Computed values

| Crystal | Space group | System | Method | Remark | ΔE<sub>f</sub> [eV] |
|---|---|---|---|---|---|
| tetragonal AuMn<sub>4</sub>Ti<sub>5</sub> | #123 | neutral vacancy on the Mn sublattice, site 2h at 0.5 0.5 0.29, Mn-rich | DFT-r2SCAN | - | 1.33 |
| TaPt3 | Pmmn | neutral Pt vacancy, site 2b at 0.25 0.75 0.16, Pt-rich | DFT-r2SCAN | - | 1.41 |
| cubic F<sub>2</sub>Sr | #225 | neutral vacancy on the Sr sublattice, Sr-rich | DFT-r2SCAN | - | 15.18 |
| orthorhombic La<sub>2</sub>S<sub>5</sub>Zr | #62 | neutral vacancy on the S sublattice, site 8d at 0.08 0.53 0.67, S-rich | DFT-r2SCAN | - | 3.40 |
| Co<sub>7</sub>Nb<sub>6</sub> μ phase | - | neutral vacancy on the Nb sublattice, site 6c at 0 0 0.45, Nb-rich | DFT-r2SCAN | - | 1.98 |
| strontium sulfoapatite (O<sub>24</sub>P<sub>6</sub>SSr<sub>10</sub>) | - | neutral vacancy on the Sr sublattice, site 2d at 1/3 2/3 0.52, Sr-rich | DFT-r2SCAN | - | 8.18 |
| rhombohedral Sb<sub>2</sub>SnTe<sub>4</sub> | #166 | neutral vacancy on the Te sublattice, site 6c at 0 0 0.13, Te-rich | r2SCAN+rVV10 | - | 1.69 |
| orthorhombic O<sub>3</sub>Sr<sub>2</sub>Zn | #62 | neutral vacancy on the Sr sublattice, site 4c at 0.22 0.25 0.95, Sr-rich | DFT-r2SCAN | - | 8.36 |
| trigonal Ga<sub>2</sub>LaRu<sub>2</sub>Y | #164 | neutral vacancy on the Y sublattice, Y-rich | DFT-r2SCAN | Another defect let the crystal relax to a form that is 5 meV per atom lower, so the crystal may be unstable, though in a metal so small a gain may come from the sampling of k-points | 2.29 |
| trigonal ordered CuGa<sub>0.5</sub>Al<sub>0.5</sub>O<sub>2</sub> | #164 | neutral vacancy on the Al sublattice, Al-rich | DFT-r2SCAN | - | 8.79 |
| tetragonal O<sub>6</sub>Ta<sub>2</sub>V | #136 | neutral vacancy on the vanadium sublattice, V-rich | r2SCAN+U | - | 2.36 |
| orthorhombic Cu<sub>2</sub>O<sub>3</sub>Sr | #65 | neutral vacancy on the O sublattice, site 4j at 0 0.17 0.5, O-rich | DFT-r2SCAN | - | 2.63 |
| orthorhombic Ba<sub>3</sub>CrO<sub>6</sub> | #36 | neutral vacancy on the Cr sublattice, Cr-rich | DFT-r2SCAN | - | 10.46 |
| G-La<sub>2</sub>O<sub>7</sub>Si<sub>2</sub> | - | neutral vacancy on the Si sublattice, site 4e at 0.41 0.51 0.68, Si-rich | DFT-r2SCAN | - | 12.54 |
| chalcopyrite-type CuN<sub>2</sub>P | - | neutral vacancy on the P sublattice, P-rich | DFT-r2SCAN | - | 5.52 |
| Bi3Te2S | P-3m1 | neutral S vacancy, S-rich | r2SCAN+rVV10 | - | 1.76 |